Relaxed structures from a DFT study of a regular Si-O bond near the interface of SiO2 on Si0.5Ge0.5(001) strained to Si

They can include metastable forms and reference structures, such as a clean host or a free molecule. Learned potentials proposed many of the starting structures, and made any amorphous part.

A reaction's end (FGe44H7O69Si89), relaxed in r2SCAN:
210
Lattice="10.8886 0 0 0 10.8886 0 0.5626 0.159 30.5215" pbc="T T T"
O 2.864 8.149 0.132
O 8.378 2.66 0.247
Si 4.398 4.143 0.622
Si 1.69 7.076 0.583
Si 3.936 9.311 0.62
Si 1.313 1.235 0.702
Si 9.135 9.097 0.736
Si 7.28 1.535 0.757
Si 9.445 3.776 0.834
Si 7.498 7.34 0.752
Si 2.799 5.386 1.863
Ge 5.619 8.219 1.937
Ge 5.718 2.793 2.042
Si 8.309 5.487 1.99
Ge 0.135 8.223 1.955
Si 2.807 10.868 1.994
Si 8.275 10.812 2.11
Ge 0.103 2.627 2.172
Ge 4.203 6.754 3.301
Ge 4.215 1.378 3.351
Si 1.533 4.074 3.391
Ge 9.711 6.782 3.422
Si 1.487 9.542 3.423
Si 7.019 4.149 3.468
Si 6.877 9.543 3.479
Ge 9.618 1.255 3.551
Si 2.873 8.164 4.737
Si 2.886 2.754 4.783
Ge 0.169 5.386 4.847
Ge 5.553 5.423 4.826
Si 8.304 8.181 4.789
Si 8.319 2.752 4.851
Ge 0.142 10.798 4.921
Ge 5.528 10.887 4.864
Ge 1.546 1.37 6.218
Ge 6.961 1.381 6.244
Si 4.193 4.071 6.232
Ge 1.567 6.805 6.212
Ge 6.971 6.812 6.217
Si 4.152 9.498 6.213
Si 9.662 4.055 6.253
Si 9.61 9.474 6.265
Si 2.868 5.407 7.638
Si 8.297 5.395 7.614
Ge 0.145 8.159 7.636
Ge 5.573 8.2 7.628
Si 2.835 10.84 7.622
Si 8.287 10.85 7.641
Ge 0.158 2.729 7.661
Ge 5.582 2.76 7.653
Ge 4.177 1.343 9.009
Ge 9.643 6.757 9.024
Si 1.508 9.515 9.044
Ge 9.634 1.333 9.061
Si 1.546 4.066 9.051
Si 6.982 4.082 9.056
Ge 4.204 6.792 9.057
Si 6.945 9.531 9.05
Si 2.887 2.728 10.444
Ge 11.03 5.374 10.441
Si 8.29 8.149 10.396
Si 2.851 8.192 10.447
Ge 5.547 10.876 10.441
Si 8.303 2.738 10.465
Ge 5.602 5.403 10.474
Ge 11.022 10.828 10.477
Ge 1.534 6.764 11.84
Si 9.589 9.463 11.812
Si 4.171 9.551 11.85
Ge 1.565 1.339 11.857
Ge 6.907 1.388 11.866
Si 4.22 4.054 11.869
Si 9.663 4.057 11.867
Ge 7.004 6.792 11.883
Ge 11.077 2.736 13.246
Ge 10.945 8.093 13.204
Ge 5.576 8.226 13.208
Si 8.21 10.789 13.164
Si 2.904 5.397 13.251
Si 8.343 5.38 13.294
Si 2.87 10.86 13.321
Ge 5.562 2.777 13.376
Ge 9.596 1.263 14.457
Si 1.452 9.415 14.544
Ge 4.253 6.828 14.632
Si 1.594 4.064 14.66
Si 6.914 9.521 14.672
Ge 4.181 1.367 14.822
Si 7.021 4.115 14.763
Ge 9.645 6.745 14.764
Si 10.929 10.746 15.788
Si 8.383 2.611 15.986
Si 2.768 8.127 15.98
Ge 11.136 5.367 16.117
Ge 5.819 5.7 16.121
Si 8.254 8.194 16.071
Si 3.03 2.965 16.209
Ge 5.618 10.856 16.194
O 1.073 0.878 16.547
Si 10.084 3.582 17.256
Si 3.935 9.585 17.338
Si 9.494 9.709 17.279
Si 4.263 4.55 17.35
Si 7.342 1.097 17.456
Si 1.849 6.527 17.452
Si 0.811 1.978 17.71
O 2.308 2.621 17.701
Ge 6.915 7.189 17.788
O 3.106 5.581 17.916
H 3.023 10.552 18.008
O 8.405 10.795 17.98
O 10.258 8.922 18.491
O 5.054 3.884 18.611
H 9.658 3.967 18.614
O 6.885 1.96 18.767
O 1.181 7.081 18.83
Si 5.284 8.576 18.894
O 11.233 1.171 19.034
Si 6.367 3.369 19.393
O 7.564 4.472 19.401
O 9.592 6.44 19.417
Si 10.678 7.659 19.425
H 8.043 9.706 19.474
Si 8.019 6.035 19.643
O 5.761 9.948 19.7
O 4.769 7.537 20.06
F 8.146 8.969 20.054
Si 10.959 1.229 20.623
O 5.893 3.094 20.901
O 10.971 8.193 20.923
O 9.365 1.162 20.981
O 0.711 2.61 21.137
O 7.781 6.291 21.241
Si 5.625 10.43 21.25
O 0.741 10.784 21.263
O 4.647 0.812 21.404
O 3.298 3.021 21.518
Si 4.592 7.669 21.67
Si 4.745 2.381 21.783
O 7.074 10.882 21.78
O 1.599 4.983 21.9
Si 10.957 9.463 21.926
O 3.064 7.278 22.025
Si 8.605 0.295 22.14
Si 1.805 3.364 22.05
O 4.976 9.194 22.082
O 9.428 9.808 22.337
O 5.556 6.662 22.477
Si 7.06 6.113 22.683
Si 2.347 6.074 22.833
O 7.046 4.564 23.179
O 5.229 2.592 23.316
O 0.878 9.126 23.274
O 8.639 1.12 23.52
O 1.532 2.826 23.548
O 3.492 5.241 23.617
O 7.753 6.992 23.857
O 1.36 6.665 23.961
Si 6.23 3.552 24.157
H 1.989 3.227 24.295
Si 0.71 8.054 24.467
O 10.058 7.771 24.772
Si 8.073 1.258 25.017
O 7.183 2.61 25.06
O 5.372 4.451 25.194
Si 3.924 5.149 25.161
Si 8.616 7.24 25.202
O 7.201 10.822 25.41
O 2.773 4.203 25.815
O 4.002 6.61 25.832
O 1.407 8.611 25.797
O 9.34 1.446 26.005
O 8.748 5.833 26.014
O 7.978 8.386 26.164
O 5.455 8.837 26.19
Si 6.897 9.568 26.405
H 2.825 10.63 26.365
O 0.784 2.678 26.652
Si 4.554 7.685 26.913
Si 2.165 9.456 26.945
Si 10.176 2.239 27.133
Si 2.056 3.561 27.112
O 9.387 3.621 27.476
Si 8.991 5.199 27.485
O 3.288 8.447 27.579
O 3.141 2.617 27.844
O 5.305 4.161 27.917
O 6.929 10.18 27.912
O 5.428 6.844 28
O 1.64 4.774 28.083
O 1.099 9.96 28.058
O 5.403 1.457 28.248
O 10.203 6.041 28.191
O 7.621 5.359 28.324
O 10.358 1.191 28.365
Si 4.592 2.827 28.52
Si 6.036 5.458 28.585
Si 6.175 0.234 28.991
Si 0.598 5.534 29.051
Si 11.021 10.77 29.071
O 9.91 9.75 29.68
O 1.42 6.725 29.774
H 7.758 7.269 29.843
O 5.112 10.212 29.813
O 7.261 0.914 29.968
O 4.446 3.129 30.107
O 10.921 4.47 30.118
H 2.45 2.291 30.224
O 5.76 5.393 30.191
O 0.946 0.335 30.387

A reaction's end (FGe44H7O69Si89), relaxed in r2SCAN:
210
Lattice="10.8886 0 0 0 10.8886 0 0.5626 0.159 30.5215" pbc="T T T"
O 2.869 8.154 0.13
O 8.381 2.663 0.248
Si 4.402 4.144 0.62
Si 1.696 7.08 0.582
Si 3.941 9.315 0.619
Si 1.318 1.235 0.698
Si 9.14 9.097 0.738
Si 7.286 1.536 0.756
Si 9.447 3.78 0.837
Si 7.502 7.343 0.754
Si 2.805 5.391 1.861
Ge 5.623 8.224 1.938
Ge 5.721 2.794 2.039
Si 8.312 5.491 1.993
Ge 0.14 8.225 1.956
Si 2.813 10.872 1.993
Si 8.282 10.815 2.11
Ge 0.111 2.632 2.168
Ge 4.207 6.76 3.301
Ge 4.219 1.383 3.351
Si 1.537 4.08 3.39
Ge 9.715 6.787 3.423
Si 1.492 9.547 3.422
Ge 9.624 1.261 3.55
Si 7.02 4.153 3.467
Si 6.881 9.549 3.479
Si 2.877 8.171 4.737
Si 2.89 2.76 4.783
Si 8.324 2.759 4.849
Ge 0.174 5.392 4.847
Ge 5.557 5.429 4.826
Si 8.308 8.187 4.789
Ge 0.148 10.805 4.921
Ge 5.533 10.894 4.865
Ge 1.55 1.378 6.218
Ge 6.965 1.39 6.243
Si 4.196 4.079 6.231
Ge 1.571 6.813 6.211
Ge 6.975 6.819 6.217
Si 4.156 9.506 6.214
Si 9.665 4.062 6.253
Si 9.614 9.482 6.265
Si 2.872 5.417 7.638
Si 8.301 5.404 7.614
Ge 0.15 8.169 7.636
Ge 5.577 8.208 7.628
Si 2.839 10.85 7.622
Si 8.292 10.86 7.639
Ge 0.162 2.738 7.66
Ge 5.587 2.77 7.652
Ge 4.181 1.355 9.009
Si 1.549 4.077 9.049
Ge 9.647 6.768 9.024
Si 1.511 9.526 9.045
Si 6.95 9.543 9.048
Ge 9.637 1.343 9.062
Si 6.985 4.093 9.056
Ge 4.206 6.803 9.057
Si 2.89 2.742 10.444
Ge 11.034 5.385 10.44
Si 2.854 8.204 10.448
Si 8.297 8.165 10.396
Ge 5.553 10.888 10.438
Si 8.307 2.75 10.466
Ge 5.606 5.415 10.473
Ge 11.026 10.84 10.478
Ge 1.536 6.775 11.841
Si 9.595 9.477 11.817
Si 4.175 9.565 11.848
Ge 1.567 1.354 11.855
Ge 6.912 1.398 11.866
Si 4.222 4.07 11.869
Si 9.666 4.071 11.867
Ge 7.007 6.81 11.877
Ge 11.077 2.745 13.248
Ge 10.953 8.106 13.209
Ge 5.581 8.242 13.207
Si 8.216 10.803 13.169
Si 2.907 5.414 13.253
Si 8.349 5.405 13.287
Si 2.874 10.875 13.317
Ge 5.565 2.788 13.37
Ge 9.603 1.273 14.469
Si 1.46 9.433 14.545
Ge 4.253 6.852 14.633
Si 1.595 4.078 14.658
Si 7.026 4.137 14.743
Si 6.918 9.533 14.675
Ge 4.181 1.382 14.818
Ge 9.645 6.765 14.77
Si 10.93 10.743 15.8
Si 8.385 2.649 15.973
Si 2.778 8.157 15.993
Ge 11.141 5.384 16.114
Ge 5.815 5.702 16.103
Si 8.257 8.217 16.085
Si 3.026 2.975 16.208
Ge 5.631 10.884 16.188
O 1.08 0.879 16.551
Si 10.092 3.596 17.253
Si 4.259 4.563 17.342
Si 9.486 9.734 17.31
Si 7.353 1.137 17.436
Si 1.851 6.548 17.449
Si 3.955 9.622 17.35
Si 0.812 1.982 17.708
O 2.309 2.63 17.701
Ge 6.92 7.166 17.773
O 3.109 5.602 17.909
O 8.439 10.877 17.923
H 3.052 10.578 18.049
O 10.254 8.942 18.514
O 5.05 3.908 18.608
H 9.676 3.978 18.614
O 6.866 1.971 18.757
O 1.181 7.097 18.827
Si 5.292 8.54 18.869
O 11.237 1.176 19.033
Si 6.367 3.385 19.379
O 7.575 4.473 19.373
O 9.598 6.441 19.414
Si 10.676 7.668 19.428
Si 8.028 6.032 19.643
O 5.938 9.85 19.729
H 7.458 9.383 19.881
O 4.735 7.538 20.045
F 8.172 8.805 20.138
Si 10.961 1.218 20.622
O 5.896 3.123 20.891
O 10.979 8.181 20.932
O 9.37 1.152 20.99
O 0.712 2.596 21.145
O 7.786 6.239 21.247
O 4.688 0.811 21.311
Si 5.649 10.416 21.255
O 0.75 10.774 21.258
O 3.3 2.992 21.514
Si 4.574 7.665 21.658
Si 4.758 2.373 21.754
O 7.089 10.844 21.819
O 1.605 4.963 21.903
Si 10.973 9.453 21.93
O 3.052 7.267 22.023
Si 1.81 3.344 22.054
O 4.936 9.202 22.058
Si 8.626 0.285 22.154
O 9.45 9.803 22.359
O 5.558 6.676 22.458
Si 7.052 6.098 22.682
Si 2.345 6.06 22.834
O 7.014 4.554 23.189
O 5.244 2.542 23.292
O 0.899 9.115 23.277
O 8.654 1.119 23.526
O 1.546 2.808 23.552
O 3.502 5.236 23.611
O 7.743 6.976 23.857
O 1.361 6.649 23.965
Si 6.216 3.519 24.153
H 1.982 3.224 24.303
Si 0.71 8.041 24.466
O 10.053 7.762 24.751
Si 8.08 1.248 25.022
O 7.178 2.592 25.06
O 5.341 4.392 25.196
Si 3.918 5.135 25.159
Si 8.616 7.228 25.196
O 7.212 10.807 25.406
O 2.745 4.216 25.809
O 4.025 6.596 25.828
O 1.393 8.59 25.806
O 9.341 1.44 26.016
O 8.756 5.823 26.01
O 7.983 8.373 26.164
O 5.461 8.831 26.19
H 2.82 10.61 26.35
Si 6.905 9.559 26.406
O 0.786 2.672 26.662
Si 4.563 7.677 26.911
Si 2.162 9.441 26.943
Si 10.178 2.233 27.142
Si 2.057 3.559 27.114
O 9.39 3.616 27.482
Si 9.001 5.197 27.484
O 3.289 8.433 27.571
O 3.158 2.619 27.826
O 5.323 4.161 27.917
O 6.936 10.177 27.91
O 5.436 6.843 28.003
O 1.651 4.764 28.099
O 1.107 9.955 28.062
O 5.414 1.458 28.248
O 10.218 6.04 28.18
O 7.634 5.367 28.326
O 10.362 1.185 28.372
Si 4.603 2.83 28.515
Si 6.049 5.459 28.588
Si 6.184 0.232 28.989
Si 0.605 5.536 29.053
Si 11.027 10.763 29.075
O 9.915 9.742 29.68
O 1.425 6.729 29.773
H 7.763 7.272 29.845
O 5.119 10.213 29.811
O 7.271 0.912 29.967
O 4.445 3.134 30.1
O 10.919 4.479 30.121
H 2.449 2.283 30.209
O 5.771 5.393 30.193
O 0.949 0.327 30.394

A reaction's end (FGe44H7O69Si89), relaxed in r2SCAN:
210
Lattice="10.8886 0 0 0 10.8886 0 0.5626 0.159 30.5215" pbc="T T T"
O 2.868 8.163 0.128
O 8.38 2.672 0.247
Si 4.41 4.148 0.632
Si 1.698 7.088 0.586
Si 3.94 9.324 0.619
Si 1.326 1.245 0.701
Si 9.149 9.11 0.742
Si 7.288 1.546 0.762
Si 9.452 3.783 0.837
Si 7.508 7.357 0.752
Si 2.805 5.396 1.864
Ge 5.625 8.233 1.937
Si 8.319 5.502 1.987
Ge 0.146 8.237 1.962
Si 2.817 10.883 1.997
Ge 5.729 2.804 2.051
Si 8.284 10.825 2.115
Ge 0.104 2.627 2.175
Ge 4.208 6.77 3.303
Ge 4.221 1.394 3.356
Si 1.534 4.084 3.389
Ge 9.715 6.798 3.424
Si 1.495 9.562 3.427
Si 7.028 4.17 3.469
Si 6.881 9.558 3.48
Ge 9.619 1.268 3.564
Si 2.878 8.183 4.74
Si 2.89 2.771 4.786
Ge 0.174 5.401 4.845
Ge 5.561 5.442 4.828
Si 8.309 8.199 4.792
Si 8.322 2.775 4.854
Ge 0.149 10.814 4.93
Ge 5.533 10.905 4.867
Ge 1.55 1.392 6.224
Ge 6.959 1.409 6.242
Si 4.198 4.091 6.232
Ge 1.568 6.824 6.21
Ge 6.975 6.834 6.222
Si 4.155 9.52 6.216
Si 9.665 4.077 6.256
Si 9.613 9.491 6.273
Si 2.873 5.431 7.632
Si 8.302 5.419 7.62
Ge 0.15 8.175 7.644
Ge 5.577 8.224 7.631
Si 2.84 10.863 7.628
Si 8.287 10.882 7.633
Ge 0.16 2.754 7.663
Ge 5.582 2.782 7.662
Ge 4.176 1.368 9.023
Si 1.552 4.094 9.045
Ge 9.647 6.775 9.039
Si 1.511 9.537 9.049
Si 6.946 9.571 9.043
Ge 9.629 1.36 9.058
Si 6.984 4.109 9.06
Ge 4.201 6.819 9.054
Si 2.875 2.757 10.449
Si 8.297 8.201 10.384
Si 8.307 2.768 10.47
Ge 5.601 5.436 10.469
Ge 11.049 5.394 10.452
Si 2.856 8.216 10.454
Ge 5.547 10.899 10.453
Ge 11.015 10.853 10.469
Si 9.596 9.494 11.823
Ge 1.542 1.363 11.853
Ge 6.912 1.416 11.87
Si 4.208 4.096 11.859
Si 9.683 4.072 11.874
Ge 1.537 6.8 11.857
Ge 6.993 6.862 11.85
Si 4.17 9.573 11.867
Si 8.376 5.482 13.214
Ge 10.956 8.136 13.229
Ge 5.579 8.258 13.241
Si 8.217 10.819 13.176
Ge 11.06 2.72 13.29
Ge 5.543 2.808 13.35
Si 2.912 5.439 13.265
Si 2.827 10.871 13.311
Ge 9.58 1.238 14.544
Si 7.033 4.227 14.608
Si 1.432 9.452 14.611
Si 1.594 4.091 14.651
Ge 4.24 6.88 14.679
Si 6.93 9.565 14.699
Ge 4.129 1.385 14.769
Ge 9.63 6.803 14.775
Si 8.346 2.784 15.857
Si 10.894 10.718 15.941
Ge 11.137 5.41 16.09
Ge 5.884 5.715 16.063
Si 2.756 8.175 16.063
Si 8.269 8.264 16.135
Ge 5.565 10.909 16.137
Si 3.024 2.971 16.192
O 1.061 0.9 16.592
Si 10.049 3.635 17.207
Si 7.152 1.399 17.264
Si 4.348 4.53 17.262
Si 3.986 9.621 17.395
Si 1.882 6.475 17.469
Si 9.711 9.426 17.523
Si 0.782 2.042 17.707
O 2.277 2.694 17.686
O 3.219 5.6 17.709
O 8.388 0.408 17.779
Ge 6.961 7.154 17.796
O 10.779 8.245 18.01
H 3.102 10.58 18.117
H 9.58 4.003 18.553
H 8.408 0.36 18.746
O 6.704 2.085 18.675
O 5.016 4.063 18.667
Si 5.361 8.542 18.902
O 11.205 1.26 19.049
O 1.369 6.572 19.027
F 9.18 9.576 19.09
Si 6.292 3.456 19.42
Si 10.887 7.349 19.372
O 7.553 4.474 19.497
O 9.645 6.309 19.511
Si 8.052 6.02 19.688
O 5.977 9.828 19.753
O 4.753 7.522 20.045
Si 10.915 1.235 20.632
O 11.094 8.171 20.744
O 5.818 3.11 20.906
O 9.31 1.123 20.955
O 0.625 2.592 21.235
Si 5.653 10.382 21.249
O 0.707 10.77 21.217
O 4.67 0.77 21.301
O 7.777 6.368 21.264
O 3.23 2.915 21.542
Si 4.565 7.648 21.654
Si 4.704 2.323 21.761
Si 10.953 9.391 21.786
O 7.052 10.855 21.885
O 1.587 4.938 21.951
O 3.046 7.234 22.016
Si 8.619 0.188 22.111
Si 1.766 3.319 22.111
O 4.927 9.18 22.066
O 9.377 9.648 22.089
O 5.535 6.661 22.477
Si 7.037 6.116 22.689
Si 2.355 6.037 22.855
O 7.015 4.547 23.122
O 0.81 9.061 23.171
O 5.216 2.518 23.287
O 8.813 0.896 23.543
O 1.522 2.798 23.618
O 3.513 5.205 23.622
O 7.716 6.963 23.892
O 1.382 6.655 23.984
Si 6.243 3.488 24.089
H 1.995 3.205 24.352
Si 0.691 8.049 24.42
O 10.046 7.747 24.75
O 7.27 2.542 24.898
Si 8.148 1.186 24.982
O 5.397 4.348 25.173
Si 3.972 5.097 25.159
Si 8.612 7.217 25.214
O 7.232 10.795 25.419
O 1.391 8.689 25.711
O 2.802 4.191 25.832
O 4.091 6.564 25.812
O 9.368 1.437 26.011
O 8.761 5.811 26.02
O 7.988 8.361 26.189
O 5.466 8.835 26.203
Si 6.913 9.553 26.422
H 2.86 10.632 26.379
O 0.796 2.69 26.668
Si 4.567 7.666 26.901
Si 2.163 9.455 26.906
Si 10.19 2.236 27.142
Si 2.073 3.563 27.13
O 9.386 3.608 27.489
Si 8.999 5.189 27.497
O 3.256 8.397 27.514
O 3.15 2.614 27.867
O 5.305 4.174 27.921
O 6.943 10.178 27.923
O 5.429 6.854 28.019
O 1.096 9.942 28.028
O 1.661 4.786 28.092
O 5.426 1.468 28.243
O 10.213 6.033 28.195
O 7.626 5.363 28.329
O 10.376 1.189 28.371
Si 4.608 2.832 28.527
Si 6.042 5.466 28.596
Si 6.186 0.24 28.993
Si 0.61 5.537 29.058
Si 11.047 10.763 29.061
O 9.934 9.756 29.687
O 1.42 6.736 29.781
H 7.768 7.288 29.843
O 5.111 10.225 29.808
O 7.267 0.917 29.977
O 4.472 3.128 30.115
O 10.937 4.469 30.122
H 2.457 2.33 30.246
O 5.772 5.398 30.201
O 1.004 0.329 30.357

A reaction's end (FGe44H7O69Si89), relaxed in HSE06:
210
Lattice="10.8886 0 0 0 10.8886 0 0.5626 0.159 30.5215" pbc="T T T"
O 2.872 8.142 0.15
O 8.375 2.661 0.27
Si 4.405 4.152 0.626
Si 1.7 7.07 0.596
Si 3.94 9.304 0.637
Si 1.321 1.218 0.708
Si 9.145 9.099 0.747
Si 7.281 1.534 0.768
Si 7.512 7.337 0.774
Si 9.445 3.773 0.852
Si 2.811 5.39 1.876
Ge 5.627 8.214 1.95
Ge 5.715 2.789 2.047
Si 8.312 5.482 2.01
Ge 0.14 8.218 1.965
Si 2.803 10.851 2.01
Si 8.277 10.809 2.118
Ge 0.114 2.619 2.174
Ge 4.21 6.754 3.314
Ge 4.212 1.373 3.356
Si 1.542 4.071 3.394
Ge 9.715 6.78 3.433
Si 1.49 9.531 3.439
Si 7.018 4.144 3.477
Si 6.883 9.54 3.486
Ge 9.622 1.252 3.556
Si 2.877 8.158 4.748
Si 2.888 2.751 4.788
Ge 0.176 5.38 4.85
Ge 5.555 5.418 4.835
Si 8.306 8.179 4.794
Si 8.321 2.749 4.853
Ge 0.142 10.793 4.928
Ge 5.529 10.884 4.867
Ge 1.549 1.366 6.221
Ge 6.965 1.376 6.246
Si 4.193 4.067 6.237
Ge 1.572 6.797 6.218
Ge 6.975 6.809 6.221
Si 4.154 9.495 6.217
Si 9.664 4.051 6.253
Si 9.609 9.47 6.271
Si 2.871 5.401 7.643
Si 8.3 5.389 7.613
Ge 0.147 8.154 7.635
Ge 5.574 8.196 7.63
Si 2.837 10.835 7.622
Si 8.288 10.845 7.643
Ge 0.158 2.725 7.661
Ge 5.585 2.757 7.652
Ge 4.179 1.34 9.007
Ge 9.645 6.752 9.022
Si 1.51 9.51 9.041
Ge 9.634 1.329 9.061
Si 1.548 4.061 9.051
Si 6.986 4.078 9.054
Ge 4.204 6.789 9.059
Si 6.947 9.527 9.05
Si 2.888 2.724 10.44
Ge 11.032 5.372 10.438
Si 8.291 8.145 10.391
Si 2.85 8.19 10.444
Ge 5.55 10.873 10.438
Si 8.303 2.735 10.463
Ge 5.605 5.398 10.469
Ge 11.024 10.823 10.472
Ge 1.567 1.333 11.85
Ge 1.535 6.761 11.84
Si 4.168 9.55 11.843
Si 9.589 9.459 11.804
Ge 6.907 1.386 11.866
Si 4.22 4.05 11.86
Si 9.661 4.055 11.859
Ge 7.005 6.788 11.877
Ge 11.078 2.733 13.231
Si 2.909 5.392 13.242
Ge 10.943 8.093 13.2
Ge 5.573 8.223 13.197
Si 8.212 10.78 13.156
Si 8.342 5.375 13.285
Si 2.871 10.855 13.315
Ge 5.558 2.774 13.371
Ge 9.601 1.26 14.444
Si 1.455 9.415 14.539
Si 1.595 4.059 14.643
Ge 4.253 6.824 14.623
Si 6.912 9.516 14.66
Ge 4.177 1.362 14.818
Si 7.019 4.114 14.751
Ge 9.639 6.743 14.754
Si 10.929 10.743 15.779
Si 8.381 2.607 15.963
Si 2.769 8.123 15.97
Ge 11.137 5.363 16.091
Ge 5.82 5.701 16.111
Si 8.238 8.186 16.061
Si 3.019 2.961 16.199
Ge 5.618 10.848 16.181
O 1.058 0.861 16.567
Si 10.078 3.583 17.227
Si 4.257 4.546 17.333
Si 3.936 9.579 17.33
Si 9.483 9.701 17.253
Si 7.342 1.098 17.435
Si 1.846 6.521 17.433
Si 0.8 1.983 17.706
O 2.295 2.624 17.684
Ge 6.906 7.187 17.79
O 3.102 5.579 17.895
H 3.024 10.55 17.988
O 8.403 10.794 17.953
O 10.249 8.907 18.454
O 5.056 3.884 18.587
H 9.639 3.983 18.575
O 6.887 1.97 18.737
O 1.168 7.073 18.803
Si 5.275 8.579 18.898
O 11.217 1.213 19.045
Si 6.362 3.368 19.376
O 7.557 4.471 19.4
O 9.587 6.441 19.417
Si 10.673 7.658 19.402
H 8.053 9.728 19.422
Si 8.018 6.03 19.644
O 5.735 9.953 19.701
F 8.129 8.993 20.002
O 4.765 7.544 20.066
Si 10.947 1.252 20.633
O 5.874 3.082 20.874
O 10.978 8.213 20.887
O 9.358 1.182 20.996
O 0.699 2.625 21.158
O 7.783 6.283 21.241
Si 5.615 10.434 21.249
O 0.73 10.801 21.254
O 4.634 0.81 21.405
O 3.287 3.021 21.521
Si 4.597 7.677 21.675
Si 4.734 2.38 21.771
O 7.065 10.889 21.769
O 1.601 4.988 21.919
Si 10.95 9.472 21.899
O 3.074 7.277 22.031
Si 8.596 0.293 22.134
Si 1.802 3.37 22.064
O 4.973 9.201 22.085
O 9.417 9.803 22.298
O 5.571 6.682 22.48
Si 7.068 6.118 22.686
Si 2.349 6.084 22.843
O 7.031 4.572 23.182
O 0.86 9.133 23.249
O 5.228 2.595 23.296
O 8.638 1.083 23.53
O 1.537 2.829 23.558
O 3.488 5.254 23.632
O 7.777 6.983 23.857
O 1.359 6.688 23.958
Si 6.221 3.548 24.147
H 1.978 3.239 24.306
Si 0.709 8.079 24.456
O 10.064 7.793 24.785
Si 8.07 1.254 25.02
O 7.179 2.603 25.036
O 5.355 4.424 25.194
Si 3.921 5.145 25.171
Si 8.626 7.25 25.206
O 7.196 10.829 25.435
O 2.759 4.216 25.825
O 4.022 6.601 25.842
O 1.42 8.656 25.765
O 9.336 1.462 26.002
O 8.768 5.85 26.025
O 7.973 8.393 26.158
O 5.456 8.834 26.211
Si 6.893 9.571 26.42
H 2.842 10.648 26.396
O 0.786 2.675 26.665
Si 4.554 7.68 26.923
Si 2.167 9.466 26.942
Si 10.174 2.241 27.134
Si 2.055 3.562 27.121
O 9.393 3.627 27.476
Si 9.001 5.206 27.491
O 3.276 8.438 27.568
O 3.152 2.628 27.843
O 5.327 4.156 27.928
O 6.919 10.18 27.927
O 5.419 6.839 28.015
O 1.089 9.953 28.05
O 1.634 4.761 28.102
O 10.211 6.039 28.206
O 5.398 1.459 28.277
O 7.627 5.373 28.319
O 10.35 1.181 28.354
Si 4.596 2.835 28.529
Si 6.045 5.459 28.592
Si 6.173 0.234 29.009
Si 0.6 5.528 29.068
Si 11.02 10.767 29.065
O 9.918 9.749 29.694
O 1.432 6.708 29.793
O 5.119 10.215 29.839
H 7.778 7.254 29.868
O 7.262 0.913 29.981
O 4.432 3.154 30.108
O 10.913 4.478 30.138
H 2.496 2.265 30.248
O 5.777 5.391 30.197
O 0.954 0.342 30.37
